PBEsol gives rock-salt zinc oxide (space group Fm3̄m) a computed largest Eg near the Fermi energy of 0.895 eV and a computed HOMO-LUMO gap of 0.895 eV. As measured, ZnO (wurtzite, P63mc) has a band gap of 3.37 eV (bulk).
RS-DDH gives orthorhombic MgCd₇Te₈ (space group Fmm2) a computed largest Eg near the Fermi energy of 1.620 eV and a computed HOMO-LUMO gap of 1.620 eV.